We ran rev-vdW-DF2 on TaHCp adsorbed on Si-terminated TaSi2(10-12) and found that its shortest bond from adsorbate Ta to surface Si is 2.55 Å, its shortest bond from adsorbate Ta to surface Ta is 2.87 Å, its shortest bond from adsorbate H to surface Ta is 1.96 Å, its longest Ta-C bond length within the adsorbate is 2.43 Å, its longest C-C bond length within the adsorbate is 1.43 Å and its Ta-H bond length within the adsorbate is 1.86 Å.